Computed values

* BrIXe (P2₁/c): Slack's formula on r2SCAN+rVV10's elastic constants Slack-model lattice thermal conductivity κL at 300 K 0.1 W/m-K
* BeAs (P21/m): Slack's formula on r2SCAN's elastic constants Slack-model lattice thermal conductivity κL at 300 K 19.7 W/m-K
* Al₂K₂O₇Sb₂ (R3̄m): Slack's formula on r2SCAN's elastic constants Slack-model lattice thermal conductivity κL at 300 K 1.5 W/m-K
* ZnBeB2O5 (P21/c): Slack's formula on r2SCAN's elastic constants Slack-model lattice thermal conductivity κL at 300 K 5.4 W/m-K
* NdAgTe2 (P21212): Slack's formula on r2SCAN's elastic constants Slack-model lattice thermal conductivity κL at 300 K 0.8 W/m-K
* FePS (P21/c): Slack's formula on r2SCAN's elastic constants Slack-model lattice thermal conductivity κL at 300 K 65.8 W/m-K
* CaNb₂O₄ (Pbcm): Slack's formula on r2SCAN's elastic constants Slack-model lattice thermal conductivity κL at 300 K 4.5 W/m-K
* Cs₂ThO₃ (cesium thorate) (C2/m): Slack's formula on r2SCAN's elastic constants Slack-model lattice thermal conductivity κL at 300 K 1.0 W/m-K